| compound | space group | case | method | κL along a in a single 100 nm grain [W/(m·K)] | lattice contribution to the thermal conductivity along b within one grain of size 100 nm [W/(m·K)] | lattice thermal conductivity along the c axis within a single 100 nm grain [W/(m·K)] |
|---|---|---|---|---|---|---|
| LaAlIrO6 | No. 163 | 600 K | r2SCAN | 2.3 | 2.3 | 1.9 |
| ZnNiFeF6 | P42nm | at 300 K | r2SCAN+U | 5.3 | 5.3 | 6.2 |
| Sr3MgIrO6 | No. 167 | 300 K | r2SCAN | 2.6 | 2.6 | 4.0 |
| LaCuO2 | No. 194 | 600 K | r2SCAN | 3.4 | 3.4 | 3.9 |